Calculations on CaSc2Zr10C8O8 (space group R-3m, rhombohedral) with r²SCAN yield a V/N of 14.2 Å^3/atom.